Computed values

- trigonal Ge2As2Se5 (space group P-3m1): r2SCAN+rVV10 and r2SCAN average electronic contribution to the dielectric constant 36.53
- IrGeP (space group Pmn21): r2SCAN meta-GGA average electronic contribution to the dielectric constant 19.80
- monoclinic InSn(BF4)F2 (space group C2): r2SCAN+rVV10 and r2SCAN average electronic contribution to the dielectric constant 2.53
- orthorhombic In5As3Se3 (space group Pmm2): r2SCAN+rVV10 and r2SCAN average electronic contribution to the dielectric constant 9.13
- orthorhombic BaSr3Ge2 (space group Pmc2_1): r2SCAN meta-GGA average electronic contribution to the dielectric constant 13.87
- monoclinic K3Sm(PO4)2 (space group P2_1/m): r2SCAN meta-GGA average electronic contribution to the dielectric constant 2.72
- orthorhombic AuP (space group Imma): r2SCAN meta-GGA average electronic contribution to the dielectric constant 10.60, mean static relative permittivity εs 10.8, average polar phonon energy 8 meV, mean energy of the phonon modes ⟨Eph⟩ 27 meV
- orthorhombic LiSrTa2O6(OH) (space group Ama2): r2SCAN meta-GGA average electronic contribution to the dielectric constant 4.04
- Na2LiAlH6 (space group Fm-3m): r2SCAN meta-GGA average electronic contribution to the dielectric constant 3.32
- rhombohedral Ag7Zr6F31 (space group R-3): r2SCAN meta-GGA average electronic contribution to the dielectric constant 2.93
- tetragonal NbV3O10 (space group P-4m2): r2SCAN+rVV10 and r2SCAN average electronic contribution to the dielectric constant 5.28
- hexagonal BaTiO3 (space group P6_3/mmc): r2SCAN meta-GGA average electronic contribution to the dielectric constant 5.45; vs lab value: BaTiO3 (P4mm): electronic permittivity = 5.4
- In7AlAs8 (space group F-43m): r2SCAN+rVV10 and r2SCAN average electronic contribution to the dielectric constant 11.97
- monoclinic Ho(OH)2Cl (space group P2_1/m): r2SCAN meta-GGA average electronic contribution to the dielectric constant 3.30, mean static relative permittivity εs 9.8, average polar phonon energy 47 meV, mean energy of the phonon modes ⟨Eph⟩ 92 meV
- tetragonal Cu2ZnGeSe4 (space group I-4): r2SCAN meta-GGA average electronic contribution to the dielectric constant 11.82
- monoclinic AgCuGa2Te2Se2 (space group C2): r2SCAN+rVV10 and r2SCAN average electronic contribution to the dielectric constant 10.01